DFT results

GaAlAs₂ (P-4m2) containing 1.4×10²¹ Cd atoms/cm³ in place of 12.5% of the Ga atoms, non-SOC calculation, ordered alloy host at its undoped r2SCAN lattice constants, periodic neutral impurity array by r2SCAN (remark: the same calculation in HSE06 missed its lab check) => increase in the optical gap ΔEg,opt (undoped host, rigid bands, equal hole density) 0.392 eV, optical effective mass of the undoped host at the same hole concentration in the rigid-band approximation 0.510 mₑ, bare plasma energy for the same number of holes in the rigid bands of the undoped host 1.92 eV
1.56 at.% Cd-substituted Ge (Fd-3m, impurity density 6.8×10²⁰ cm⁻³), periodic dopants in charge state q = 0, undoped lattice parameters from r2SCAN, w/o SOC, CB edge taken as Ec(L) by TASK on r²SCAN geometries (remark: the same calculation in HSE06 missed its lab check) => increase in the optical gap ΔEg,opt (undoped host, rigid bands, equal hole density) 0.974 eV, optical effective mass of the undoped host at the same hole concentration in the rigid-band approximation 0.297 mₑ, bare plasma energy for the same number of holes in the rigid bands of the undoped host 2.52 eV
Te-site-doped ZnTe (F-43m) with 2.8×10²⁰ As atoms per cm³ (1.56% of that sublattice), periodically arranged neutral impurities, cell dimensions from r2SCAN+rVV10 for the undoped crystal, no spin-orbit interaction by TASK on r²SCAN geometries (remark: the same calculation in HSE06 missed its lab check) => increase in the optical gap ΔEg,opt (undoped host, rigid bands, equal hole density) 0.199 eV, optical effective mass of the undoped host at the same hole concentration in the rigid-band approximation 0.507 mₑ, bare plasma energy for the same number of holes in the rigid bands of the undoped host 0.869 eV
Ga-site-doped GaSb (F-43m) with 2.7×10²⁰ Ge atoms per cm³ (1.56% of that sublattice), periodically arranged neutral impurities, cell dimensions from r2SCAN+rVV10 for the undoped crystal, no spin-orbit interaction by r2SCAN (remark: the same calculation in HSE06 missed its lab check; the sampled k-points may miss some valleys) => blue shift of the absorption edge of the undoped host at the same electron concentration in jellium 0.454 eV, electron optical effective mass (undoped host, same electron concentration, jellium background) 0.152 mₑ, unscreened plasma energy ħω_p of the undoped host at the same electron density in jellium 1.58 eV
InSb (F-43m) with S on 3.12% of the Sb sites (4.5×10²⁰ cm⁻³), periodic array of neutral dopants, at the undoped r2SCAN+rVV10 lattice, no spin-orbit coupling by TASK on r²SCAN geometries (remark: the same calculation in HSE06 missed its lab check; the sampled k-points may miss some valleys) => blue shift of the absorption edge of the undoped host at the same electron concentration in jellium 1.076 eV, electron optical effective mass (undoped host, same electron concentration, jellium background) 0.191 mₑ, unscreened plasma energy ħω_p of the undoped host at the same electron density in jellium 1.80 eV
Te-site-doped CdTe (F-43m) with 4.5×10²⁰ As atoms per cm³ (3.12% of that sublattice), periodically arranged neutral impurities, cell dimensions from r2SCAN+rVV10 for the undoped crystal, no spin-orbit interaction by TASK on r²SCAN geometries (remark: the same calculation in HSE06 missed its lab check) => increase in the optical gap ΔEg,opt (undoped host, rigid bands, equal hole density) 0.241 eV, optical effective mass of the undoped host at the same hole concentration in the rigid-band approximation 0.619 mₑ, bare plasma energy for the same number of holes in the rigid bands of the undoped host 1.00 eV
Zn2SnO4 (P4122) with Sb on 12.5% of the Sn sites (1.5×10²¹ cm⁻³), periodic array of neutral dopants, at the undoped r2SCAN lattice, no spin-orbit coupling by LAK on r²SCAN geometries (remark: the same calculation in HSE06 missed its lab check) => BM shift (undoped host, RBA, same electron density n) 1.357 eV, optical mass for the same number of electrons added to the frozen bands of the undoped host 0.466 mₑ, ħω_p (unscreened, undoped host in the RBA, equal electron density) 2.14 eV
ZnO (P63mc) with V on 2.78% of the Zn sites (1.2×10²¹ cm⁻³), periodic array of neutral dopants, at the undoped r2SCAN lattice, no spin-orbit coupling by r2SCAN (remark: the same calculation in HSE06 missed its lab check) => BM shift (undoped host, RBA, same electron density n) 1.353 eV, optical mass for the same number of electrons added to the frozen bands of the undoped host 0.470 mₑ, ħω_p (unscreened, undoped host in the RBA, equal electron density) 1.86 eV
wurtzite CdSe (P6₃mc) containing 1.1×10²¹ cm⁻³ of Ga on the Cd site (6.25% substitution), periodically arranged neutral impurities, cell dimensions from r2SCAN+rVV10 for the undoped crystal, no spin-orbit interaction by r2SCAN (remark: the same calculation in HSE06 missed its lab check) => BM shift (undoped host, RBA, same electron density n) 1.556 eV, optical mass for the same number of electrons added to the frozen bands of the undoped host 0.470 mₑ, ħω_p (unscreened, undoped host in the RBA, equal electron density) 1.80 eV
As-site-doped GaAs (F-43m) with 6.9×10²⁰ Sn atoms per cm³ (3.12% of that sublattice), periodic dopants in the neutral charge state, lattice vectors of the r2SCAN-relaxed undoped host, spin-orbit effects omitted by r2SCAN (remark: the same calculation in HSE06 missed its lab check) => increase in the optical gap ΔEg,opt 0.232 eV
MgZnO2 (Pmc21) with Ga on 3.12% of the Mg sites (6.6×10²⁰ cm⁻³), ordered alloy, periodic array of neutral dopants, at the undoped r2SCAN lattice, no spin-orbit coupling by TASK on r²SCAN geometries (remark: the same calculation in HSE06 missed its lab check) => BM shift (undoped host, RBA, same electron density n) 0.695 eV, optical mass for the same number of electrons added to the frozen bands of the undoped host 0.459 mₑ, ħω_p (unscreened, undoped host in the RBA, equal electron density) 1.41 eV
cubic ZnS (F-43m) with a 1.56% Cl fraction on the S sublattice (4.0×10²⁰ cm⁻³), periodic dopants in the neutral charge state, lattice vectors of the r2SCAN-relaxed undoped host, spin-orbit effects omitted by r2SCAN (remark: the same calculation in HSE06 missed its lab check) => BM shift (undoped host, RBA, same electron density n) 0.794 eV, optical mass for the same number of electrons added to the frozen bands of the undoped host 0.360 mₑ, ħω_p (unscreened, undoped host in the RBA, equal electron density) 1.24 eV
antimony-doped rutile GeO₂ (P42/mnm), 6.25% Ge-site substitution, 2.2×10²¹ cm⁻³, periodic dopants in the neutral charge state, lattice vectors of the r2SCAN-relaxed undoped host, spin-orbit effects omitted by r2SCAN (remark: the same calculation in HSE06 missed its lab check) => BM shift (undoped host, RBA, same electron density n) 1.869 eV, optical mass for the same number of electrons added to the frozen bands of the undoped host 0.557 mₑ, ħω_p (unscreened, undoped host in the RBA, equal electron density) 2.35 eV
MgZnO2 (Pmc21) with Nb on 6.25% of the Mg sites (1.3×10²¹ cm⁻³), ordered alloy, periodic array of neutral dopants, at the undoped r2SCAN lattice, no spin-orbit coupling by HSE06 on r²SCAN geometries (remark: this method missed its lab check) => BM shift (undoped host, RBA, same electron density n) 1.117 eV, optical mass for the same number of electrons added to the frozen bands of the undoped host 0.488 mₑ, ħω_p (unscreened, undoped host in the RBA, equal electron density) 1.93 eV
Zn₂SnO₄ (P₄₁₂₂) containing 7.7×10²⁰ cm⁻³ substitutional Ti on Zn sites (3.12% site fraction), periodic neutral impurity centers, 6 O in the first coordination shell, pristine r2SCAN lattice vectors, non-SOC calculation by LAK on r²SCAN geometries (remark: the same calculation in HSE06 missed its lab check) => BM shift (undoped host, RBA, same electron density n) 0.942 eV, optical mass for the same number of electrons added to the frozen bands of the undoped host 0.400 mₑ, ħω_p (unscreened, undoped host in the RBA, equal electron density) 1.63 eV
ZnTe (F-43m) with Sb on 6.25% of the Te sites (1.1×10²¹ cm⁻³), periodic array of neutral dopants, at the undoped r2SCAN+rVV10 lattice, no spin-orbit coupling by TASK on r²SCAN geometries (remark: the same calculation in HSE06 missed its lab check) => increase in the optical gap ΔEg,opt 0.264 eV
In-site-doped InSb (F-43m) with 4.5×10²⁰ Sn atoms per cm³ (3.12% of that sublattice), periodically arranged neutral impurities, cell dimensions from r2SCAN+rVV10 for the undoped crystal, no spin-orbit interaction by HSE06 on r²SCAN geometries (remark: this method missed its lab check; the sampled k-points may miss some valleys) => blue shift of the absorption edge of the undoped host at the same electron concentration in jellium 1.028 eV, electron optical effective mass (undoped host, same electron concentration, jellium background) 0.176 mₑ, unscreened plasma energy ħω_p of the undoped host at the same electron density in jellium 1.88 eV
P6₃mc phase of AlN with 1.39% of its nitrogen atoms replaced by oxygen (6.7×10²⁰ cm⁻³), periodic dopants in the neutral charge state, lattice vectors of the r2SCAN-relaxed undoped host, spin-orbit effects omitted by LAK on r²SCAN geometries (remark: the same calculation in HSE06 missed its lab check) => BM shift (undoped host, RBA, same electron density n) 0.801 eV, optical mass for the same number of electrons added to the frozen bands of the undoped host 0.456 mₑ, ħω_p (unscreened, undoped host in the RBA, equal electron density) 1.42 eV
InN (P63mc) with Te on 1.39% of the N sites (4.5×10²⁰ cm⁻³), periodic array of neutral dopants, at the undoped r2SCAN lattice, no spin-orbit coupling by TASK on r²SCAN geometries (remark: the same calculation in HSE06 missed its lab check) => BM shift (undoped host, RBA, same electron density n) 1.279 eV, optical mass for the same number of electrons added to the frozen bands of the undoped host 0.308 mₑ, ħω_p (unscreened, undoped host in the RBA, equal electron density) 1.41 eV
cubic ZnS (F-43m) with I on 3.12% of the S sites (8.0×10²⁰ cm⁻³), periodic array of neutral dopants, at the undoped r2SCAN lattice, no spin-orbit coupling by r2SCAN (remark: the same calculation in HSE06 missed its lab check; the sampled k-points may miss some valleys) => blue shift of the absorption edge of the undoped host at the same electron concentration in jellium 1.101 eV, electron optical effective mass (undoped host, same electron concentration, jellium background) 0.454 mₑ, unscreened plasma energy ħω_p of the undoped host at the same electron density in jellium 1.56 eV
Te-site-doped ZnTe (F-43m) with 2.8×10²⁰ P atoms per cm³ (1.56% of that sublattice), periodically arranged neutral impurities, cell dimensions from r2SCAN+rVV10 for the undoped crystal, no spin-orbit interaction by LAK on r²SCAN geometries (remark: the same calculation in HSE06 missed its lab check) => increase in the optical gap ΔEg,opt 0.166 eV, hole Drude effective mass 0.528 mₑ, unscreened free-carrier plasma energy 0.852 eV
GaAlAs2 (P-4m2) with Be on 6.25% of the Al sites (6.8×10²⁰ cm⁻³), ordered alloy, periodic array of neutral dopants, at the undoped r2SCAN lattice, no spin-orbit coupling by HSE06 on r²SCAN geometries (remark: this method missed its lab check) => increase in the optical gap ΔEg,opt (undoped host, rigid bands, equal hole density) 0.254 eV, optical effective mass of the undoped host at the same hole concentration in the rigid-band approximation 0.470 mₑ, bare plasma energy for the same number of holes in the rigid bands of the undoped host 1.42 eV
InGaZnO4 (R3m) with Ti on 4% of the Zn sites (4.9×10²⁰ cm⁻³), crystal with Ga and Zn in separate layers, periodic array of neutral dopants, at the undoped r2SCAN lattice, no spin-orbit coupling by LAK on r²SCAN geometries (remark: the same calculation in HSE06 missed its lab check) => BM shift (undoped host, RBA, same electron density n) 1.119 eV, optical mass for the same number of electrons added to the frozen bands of the undoped host 0.417 mₑ, ħω_p (unscreened, undoped host in the RBA, equal electron density) 1.80 eV
Te-site-doped CdTe (F-43m) with 4.5×10²⁰ Br atoms per cm³ (3.12% of that sublattice), periodically arranged neutral impurities, cell dimensions from r2SCAN+rVV10 for the undoped crystal, no spin-orbit interaction by r2SCAN (remark: the same calculation in HSE06 missed its lab check) => BM shift (undoped host, RBA, same electron density n) 1.109 eV, optical mass for the same number of electrons added to the frozen bands of the undoped host 0.360 mₑ, ħω_p (unscreened, undoped host in the RBA, equal electron density) 1.31 eV
CdTe (F-43m) with Na on 1.56% of the Cd sites (2.3×10²⁰ cm⁻³), periodic array of neutral dopants, at the undoped r2SCAN+rVV10 lattice, no spin-orbit coupling by TASK on r²SCAN geometries (remark: the same calculation in HSE06 missed its lab check) => increase in the optical gap ΔEg,opt (undoped host, rigid bands, equal hole density) 0.161 eV, optical effective mass of the undoped host at the same hole concentration in the rigid-band approximation 0.604 mₑ, bare plasma energy for the same number of holes in the rigid bands of the undoped host 0.718 eV
N-doped ZnSe (F-43m, 6.25% of Se sites substituted, 1.4×10²¹ cm⁻³), periodic dopants in the neutral charge state, lattice vectors of the r2SCAN-relaxed undoped host, spin-orbit effects omitted by r2SCAN (remark: the same calculation in HSE06 missed its lab check) => increase in the optical gap ΔEg,opt (undoped host, rigid bands, equal hole density) 0.428 eV, optical effective mass of the undoped host at the same hole concentration in the rigid-band approximation 0.717 mₑ, bare plasma energy for the same number of holes in the rigid bands of the undoped host 1.63 eV
Sb-site-doped InSb (F-43m) with 4.5×10²⁰ Ge atoms per cm³ (3.12% of that sublattice), periodically arranged neutral impurities, cell dimensions from r2SCAN+rVV10 for the undoped crystal, no spin-orbit interaction by LAK on r²SCAN geometries (remark: the same calculation in HSE06 missed its lab check) => increase in the optical gap ΔEg,opt 0.361 eV, hole Drude effective mass 0.381 mₑ, unscreened free-carrier plasma energy 1.28 eV
1.56 at.% Be-substituted Ge (Fd-3m, impurity density 6.8×10²⁰ cm⁻³), periodic dopants in charge state q = 0, undoped lattice parameters from r2SCAN, w/o SOC, CB edge taken as Ec(L) by HSE06 on r²SCAN geometries (remark: this method missed its lab check) => increase in the optical gap ΔEg,opt 0.847 eV, hole Drude effective mass 0.314 mₑ, unscreened free-carrier plasma energy 2.45 eV
Zn₂SnO₄ (P₄₁₂₂) with 12.5% of the Zn sites occupied by Mo (3.1×10²¹ cm⁻³), periodic neutral impurity centers, 6 O in the first coordination shell, pristine r2SCAN lattice vectors, non-SOC calculation by TASK on r²SCAN geometries (remark: the same calculation in HSE06 missed its lab check) => BM shift (undoped host, RBA, same electron density n) 1.800 eV, optical mass for the same number of electrons added to the frozen bands of the undoped host 0.619 mₑ, ħω_p (unscreened, undoped host in the RBA, equal electron density) 2.62 eV
GaSb (F-43m) with Si on 3.12% of the Ga sites (5.5×10²⁰ cm⁻³), periodic array of neutral dopants, at the undoped r2SCAN+rVV10 lattice, no spin-orbit coupling by r2SCAN (remark: the same calculation in HSE06 missed its lab check; the sampled k-points may miss some valleys) => blue shift of the absorption edge of the undoped host at the same electron concentration in jellium 0.587 eV, electron optical effective mass (undoped host, same electron concentration, jellium background) 0.170 mₑ, unscreened plasma energy ħω_p of the undoped host at the same electron density in jellium 2.11 eV
Ga-site-doped GaAs (F-43m) with 6.9×10²⁰ Ca atoms per cm³ (3.12% of that sublattice), periodic dopants in the neutral charge state, lattice vectors of the r2SCAN-relaxed undoped host, spin-orbit effects omitted by HSE06 on r²SCAN geometries (remark: this method missed its lab check) => increase in the optical gap ΔEg,opt 0.356 eV, hole Drude effective mass 0.522 mₑ, unscreened free-carrier plasma energy 1.35 eV
Te-site-doped ZnTe (F-43m) with 5.6×10²⁰ N atoms per cm³ (3.12% of that sublattice), periodically arranged neutral impurities, cell dimensions from r2SCAN+rVV10 for the undoped crystal, no spin-orbit interaction by LAK on r²SCAN geometries (remark: the same calculation in HSE06 missed its lab check) => increase in the optical gap ΔEg,opt (undoped host, rigid bands, equal hole density) 0.291 eV, optical effective mass of the undoped host at the same hole concentration in the rigid-band approximation 0.528 mₑ, bare plasma energy for the same number of holes in the rigid bands of the undoped host 1.21 eV